Computed values

r2SCAN gives chalcopyrite copper aluminium ditelluride an area-weighted mean surface energy from the Wulff construction of 0.42 J m-2, a fraction of the Wulff shape covered by the predominant {hkl} family of 41 %, a flatness of the crystal's equilibrium form of 1, an elongation of the equilibrium crystal habit of 1.22, a particle sphericity from the Wulff construction of 0.92 and an E$_{form}$ (5 nm NP) of -0.330 eV per atom.